DFT results

Formula & Symmetry & System & Method & Remark & Work function [eV] \\
\hline
Y3PtPd2Sn3 & P-62m & (10-10) surface, 12.9 Å film & r2SCAN+SOC & - & 3.18 \\
Ta6Ru5Rh & - & (100) film, about 12 Å thick ({110} on the underlying tetragonal axes), with Fe for the outermost Ru & DFT-HSE06 & doubtful & 4.38 \\
SrCo2Ga2 & I4/mmm & (100) surface, 4.1 Å film & r2SCAN+SOC & - & 3.30 \\
(100)-oriented Cu$_{5}$In surface & Cmmm & slab thickness = 3.8 Å & r2SCAN+SOC & - & 4.39 \\
(100)-oriented Mo$_{4}$Cr$_{3}$ surface & I4/mmm & slab thickness = 7.5 Å & DFT-HSE06 & - & 3.82 \\
TaWS$_{3}$Se & - & neutral S vacancy defect (site 1 of 3) in a sheet, 36-atom simulation cell & DFT-PBEsol & doubtful & 5.54 \\
MgCu2In & - & (110) film, about 11 Å thick & DFT-r2SCAN & - & 4.22 \\
(110)-oriented BaCa$_{2}$Sn surface & Cmcm & slab thickness = 9.5 Å & DFT-PBEsol & - & 3.10 \\
(110)-oriented Sc$_{3}$MnNi$_{2}$ surface & P4/mmm & slab thickness = 4.4 Å & DFT-HSE06 & - & 3.34 \\
(10-10)-oriented Ti$_{3}$MoAl$_{2}$ surface & P-3m1 & slab thickness = 11.6 Å & r2SCAN+rVV10+SOC & - & 4.05 \\
(100)-oriented Rh$_{2}$AgGa$_{2}$ surface & P4/mbm & slab thickness = 10.6 Å & DFT-r2SCAN & - & 4.50 \\
(001)-oriented LaRhSn$_{2}$ surface & Cmcm & slab thickness = 6.9 Å & DFT-HSE06 & - & 4.03 \\